Calculated properties

[GAM] Ga1 O4 Ta1 (Pnc2, #30), neutral Ga antisite on the Ta site, simulation box of 24 atoms: total spin moment per cell = 2 μB, maximum spin magnetic moment on a single atom = 0.616 μB
[DFT-PBEsol] Ba1 O6 Ta2 (C2/m, #12), W-for-Ta substitution, substitution level 1/12: total spin moment per cell = 1 μB
[DFT (LDA)] Sr2NbN3 (C2/c), Hf substituting for Nb, 1 in 4: total spin moment per cell = 1.001 μB, maximum spin magnetic moment on a single atom = 0.297 μB
[r²SCAN+rVV10] Mo4 Se3 Te5 (Pm, #6), Al-for-Mo substitution (site 4 of 4), 25% Al doping (remark: doubtful: the moment doesn't fit the electron count, so bands are partly filled on this k-mesh): total spin moment per cell = 1.419 μB, maximum spin magnetic moment on a single atom = 1.102 μB
[vdW-DF2] Al1 Cr1 In2 O6 (R3, #146), Si-for-Al substitution, substitution level 1/4 (remark: doubtful: the moment doesn't fit the electron count, so bands are partly filled on this k-mesh): total spin moment per cell = 12.48 μB, maximum spin magnetic moment on a single atom = 2.875 μB
[DFT (r2SCAN)] Co1 Cu1 Ni1 Si1 (F-43m, #216), Mn-for-Co substitution, substitution level 1/8 (remark: doubtful): total spin moment per cell = 12.17 μB, maximum spin magnetic moment on a single atom = 3.433 μB
[DFT-PBEsol] Cd7 S2 Te5 (R3m, #160), neutral Cd vacancy (site 1 of 7), simulation box of 42 atoms (remark: doubtful): total spin moment per cell = 0.273 μB, maximum spin magnetic moment on a single atom = 0.058 μB
[PBEsol+SOC] BaHBr2 (P2/m), neutral H vacancy, 32-atom cell: total spin moment per cell = 0.998 μB, maximum spin magnetic moment on a single atom = 0.349 μB, largest single-atom μ_orb (magnitude) = 0.001 μB